When a surface Ga atom (bonded to 3 O, and to O of the adsorbate; 0.9 Å below the adsorbate-free surface's top heavy atom) beside the adsorbed product of the step O-H* + O-AlMe(OiPr)* → (O)2Al(OiPr)* + CH4 (earlier: AlMe2(OiPr) monomer binds at O-H and loses Me as CH4) on OH-terminated amorphous InGaZnO4 (6.9 OH nm⁻²) (surface coverage 0.86 nm⁻²) is calculated with PBEsol ΔSCF on r²SCAN+rVV10 geometries (remark: its lab check passed, but had no case like this; one small patch, and a learned potential made the glass; the surface is metastable, as it has a lower form; the product may have lower forms), the core-level Ga 2p3/2 binding-energy shift (relative to the substrate's own line) is 1.02 eV.